Calculated properties

A sheet of Hf3TaSe8 was studied in HSE06, where its DOS within ~0.4 eV of EF equals 0.254 states/eV per atom.
Within rVV10, Fe substituting for Mo (site 4 of 4) in Mo2S3Te in Pmm2 (1 in 8) is found to have a largest on-site spin moment of 1.865 μB.
A sheet of AsO2 in Pnma, no. 62 (2-layer slab) was studied in HSE06+D3, where its ionization energy equals 9.92 eV.
Within r2SCAN, a substitutional Sn impurity at the Ge site in BaAl2Ge2 in I4/mmm, no. 139 (substituted fraction x = 1/10) (remark: doubtful: it includes the strain energy of another functional's geometry) is found to have an energy of substitution of 0.49 eV.
Within BEEF-vdW, a (110) film of K2NaZnF6 (about 9 Å thick, with Cl for the outermost F) is found to have a work function Φ of 6.32 eV.
Within PBEsol, Ga2AlB2P5 in Cm, no. 8 is found to have an atomic volume of 16.3 Å^3/atom.
A neutral Si-site vacancy in Li2SrSiO4 in I-42m, no. 121 (32-atom simulation cell) was studied in WC, where its total spin moment per cell equals 4 μB and its largest on-site spin moment equals 0.880 μB.
Within PBEsol+SOC, L12 Pt3In in Pm-3m (remark: doubtful: it includes the strain energy of another functional's geometry) is found to have a formation energy per atom of -0.33 eV per atom.
A neutral Pt-site vacancy in BaPtSi3 in I4mm, no. 107 (25-atom host supercell, chemical potentials taken from the elemental phases) was studied in MS-PBEl (remark: doubtful: it includes the strain energy of another functional's geometry), where its formation energy equals 3.30 eV.
Within PBEsol, a substitutional Sc impurity at the Hf site in hexagonal Laves phase HfFe2 (substituted fraction x = 1/12) is found to have a DOS within ~0.4 eV of EF of 0.957 states/eV per atom, a spin polarization P close to the Fermi level of -7.20 %, a total spin moment per cell of 33.17 μB and a largest on-site spin moment of 1.676 μB.
The (11-20) facet of MoRhCo2 in P3m1, no. 156 (film 6.6 angstroms in thickness) was studied in SOGGA, where its work function Φ equals 4.26 eV.
Within r2SCAN, Pb2Cd6Se4TeS3 in Fmm2, no. 42 is found to have a formation energy per atom of -0.63 eV per atom.